First-principles data

crystal	space group	case	method	surface energy γ [J/m2]
Ir3PdSi2	P-4m2	(2 0 1) surface plane	r2SCAN	2.19
Ba2AcAlO5	I4/mcm	(1 0 1) surface plane	r2SCAN	0.63